First-principles data

transition-state theory on r2SCAN+rVV10 gives the etch step (*O)Si(OH)3 + H2O(g) → *OH + Si(OH)4(g) (H2O breaking the last Si-O back bond, with a neighbouring group of the surface as the proton's relay; once the site has reacted with 2 H2O) on amorphous Si2N2O surface with 1.7 NH2/nm², 3.4 OH/nm² and 3.4 NH/nm² (at the silicon atom originally bound to oxygen at 1.62, 1.62, 1.63 and 1.63 Å, with the 1.62 Å bond being cleaved, 1.18 nm² slab model) (remark: this method missed its lab check on barriers; its edge-sharing tetrahedra may be unusually reactive; one patch of a glass that a learned potential made; one site of one small amorphous model; the products lie above the transition state; the surface is metastable, as it has a lower form) a log10 of the rate of crossing the barrier in s⁻¹ (from the gas at 1 Torr, per free site, 25 °C) of -12.6, a log10 of the rate of crossing the barrier in s⁻¹ (from the gas at 1 Torr, per free site, 250 °C) of -6.2, a log10 of the rate of crossing the barrier in s⁻¹ (from the gas at 1 Torr, per free site, 600 °C) of -2.8, a log10 of the rate constant of crossing the barrier in s⁻¹ (from the adsorbed state, 25 °C) of -10.6, a log10 of the rate constant of crossing the barrier in s⁻¹ (from the adsorbed state, 250 °C) of -0.7 and a log10 of the rate constant of crossing the barrier in s⁻¹ (from the adsorbed state, 600 °C) of 4.5.

PBEsol on rescaled r2SCAN geometries predicts that a freestanding (0001) thin film (t = 1.16 nm) of hexagonal Ti in P63/mmc (thickness of 5 atomic planes) (remark: functionals differ widely on its moments) has a largest atomic magnetic moment of 0.00 μB.

r2SCAN-D4//ωB97X-D3(BJ) gives the homogeneous gas-phase protolytic reaction between B(CH3)(OCH3)2 and CH3OH producing B(OCH3)3 and CH4 a reaction enthalpy at 298 K of -126.9 kJ/mol.

G0W0@r2SCAN + r2SCAN relaxation energies predicts that P on O's site in α-quartz SiO2 in P3221 (remark: an unsure finite-size correction; the carriers may be the host's own; a charge may not be stable; the host's gap may be too narrow; not converged with the cell's size; not checked against measurements) has a transition level above valence band (+4/+3) of 0.94 eV.

r2SCAN predicts that zinc at an interstitial site (Zn_i) in AlAs (at the global minimum of its migration energy profile) (remark: a rival form or path lies close; not checked against measurements) has a relaxation volume (charge 0) of 12.6 Å³.

HSE06 gives Ga on C's site in C in Fd-3m (charge 0, spin 1/2, about C3v symmetry, nucleus: C with 4 C at 1.49 to 1.56 Å, 1.49 Å from the atom with the most spin, mean of 3 alike) an isotropic ¹³C hyperfine coupling a of -12.1 MHz, an axial ¹³C hyperfine coupling b (A∥ = a + 2b) of 2.98 MHz, a net spin on the atom (in its Voronoi cell) of 0.012 electrons, a net s spin on the atom (in its PAW sphere) of -0.002 electrons and a net p spin on the atom (in its PAW sphere) of 0.005 electrons.

LDA predicts that polar orthorhombic ZrO2 (space group Pca2₁) ((011)-oriented film under 0% epitaxial (biaxial) strain, coherent switching by the shift-across (SA) path through Pbcm) (remark: not checked against measurements) has a switching barrier of 135.8 meV per formula unit and a spontaneous polarization (half the charge switched along c) of 66.1 μC/cm².

PBEsol ΔSCF on HSE06 geometries predicts that a Si atom (bonded to 3 Si at 2.35 to 2.42 Å; 0.0 Å from the defect's centre; 0.4 Å into the Si from the Si/SiO2 interface at the channel's lower face) at a Si dangling bond (backed by three Si) (charge -1; 0.4 Å into the Si from the Si/SiO2 interface at the channel's lower face) in a stack of Si(001)/SiO2/ZrO2 stack (remark: atoms' shifts narrowly missed their lab check; one small model of the interface; the frozen core made Si's shifts 12% too large in test molecules) has a core-level Si 2p binding-energy shift (relative to the same atom without the defect) of -1.17 eV, an initial-state part of the Si 2p shift (relative to the same atom without the defect) of -0.90 eV and a final-state (screening) part of the Si 2p shift (relative to the same atom without the defect) of -0.27 eV.

B3LYP-D4/C-PCM predicts that the aqueous cleavage of the Si-O bond of Si(OSiH3)3-OSiH3 (a cluster model of SiO2) by OH⁻ with N(CH3)4⁺ (3 further explicit waters, etchant at 1 mol/L, its parts already together, associative path) (remark: this method missed its lab check) has a Gibbs energy rise at 25 °C (between the two points that set ωB97M-V's barrier) of 58.4 kJ/mol.

PBEsol on r2SCAN geometries predicts that solute Zr atoms in cubic Al3Sc in Pm-3m (Δμi ≤ 0 and vacancy E_f ≥ 0 as the only bounds on the rich limits, no limits from other compounds) (remark: the same calculation in r2SCAN missed its lab check; this route is in doubt) has an equilibrium activation energy of diffusion by Al vacancies, from its most stable site (Al-rich) of 5.68 eV and an equilibrium activation energy of diffusion by Al vacancies, from its most stable site (Sc-rich) of 2.52 eV.

HSE06 gives the complex formed by an oxygen monovacancy and a tungsten substitutional on hafnium (V_O–W_Hf) in monoclinic HfO2 (charge +1, spin 1/2, on the O site with 4 Hf at a mean 2.20 Å, about C1 symmetry, nucleus: W with 6 O at 1.94 to 2.21 Å, part of the defect and with the most spin) (remark: transition-metal guests' couplings missed their lab check; the orbital term is left out, and may be large; the isotropic part lacks core polarization; in a test radical the isotropic part was over 25% off the all-electron value) an axial ¹⁸³W hyperfine coupling b (A∥ = a + 2b) of -31.8 MHz.

HSE06 on r2SCAN geometries gives an In atom (neighbours O at 2.13, 2.13, 2.13, 2.17, 2.34 and 2.51 Å; nearest metal Ga at 3.17 Å; 4.41 Å from the defect) at an O vacancy holding one H (charge 0; as H on metal; the missing O was bonded to 3 Ga; nearest metals Ga at 1.6 Å, Ga at 1.9 Å, Ga at 2.3 Å, In at 3.3 Å and In at 3.7 Å) in amorphous In-Ga-O with In:Ga = 1:2 (remark: not checked against measurements; a learned potential made the glass; it may ionize in a larger cell; this method's Ga and In couplings were 30 to 70% too small in two measured radicals; the isotropic part lacks core polarization; this form is never the stable one in HSE06) an isotropic ¹¹⁵In hyperfine coupling of 209 MHz, a principal ¹¹⁵In hyperfine value (smallest in size) of 206 MHz, a principal ¹¹⁵In hyperfine value (middle in size) of 207 MHz and a principal ¹¹⁵In hyperfine value (largest in size) of 215 MHz.